With WC, we obtain for arsenopyrite-type RuSbS (+1.5% uniaxial strain along [010]) a calculated direct band gap of 1.052 eV. With PBE+D3, we obtain for Al<sub>2</sub>PAs in R3m, No. 160 an elastic constant C<sub>13</sub> of 38.05 GPa, an elastic constant C<sub>33</sub> of 155.0 GPa, an elastic constant C<sub>44</sub> of 39.26 GPa, a Poisson's ratio from the Hill-averaged bulk and shear moduli of 0.257, an empirically predicted hardness H<sub>V</sub> of 6.726 GPa and an aggregate compressional wave velocity V<sub>P</sub> of 6.700 km s⁻¹. Calculations on HgZn<sub>2</sub>CdSe<sub>2</sub>Te<sub>2</sub> in Cmm2, No. 35 with SevenNet-0+D3(BJ) (machine-learned potential) yield a polycrystalline shear modulus in the Voigt-Reuss-Hill approximation of 11.72 GPa, an isotropic Young's modulus in the Voigt–Reuss–Hill (VRH) scheme of 32.57 GPa, a Poisson's ratio from the Hill-averaged bulk and shear moduli of 0.390, an aggregate compressional wave velocity V<sub>P</sub> of 3.229 km s⁻¹, a transverse wave speed c<sub>T</sub> in a polycrystalline solid of 1.372 km s⁻¹ and a Debye temperature derived from elastic moduli of 151.0 K. With SevenNet-l3i5 (machine-learned potential), we obtain for NiPtMnCo<sub>2</sub>Al<sub>5</sub> in Pm, No. 6 (remark: without LO-TO splitting) a highest phonon wavenumber at q = 0 (without LO–TO splitting) of 372 1/cm.